compound	functional	remark	k_hop per path along the easiest direction (T = 25 °C) [s⁻¹]	k_hop per path along the easiest direction (T = 100 °C) [s⁻¹]	k_hop per path along the easiest direction (T = 250 °C) [s⁻¹]	k_hop per path along the easiest direction (T = 400 °C) [s⁻¹]
a single Na adatom on Ru(0001)	transition-state theory on RPBE with r2SCAN+rVV10's prefactor	the same calculation in r2SCAN+rVV10 missed its lab check on barriers; only a scale, as the barrier is under 3 kT	5.8e+11	6.3e+11	6.9e+11	7.2e+11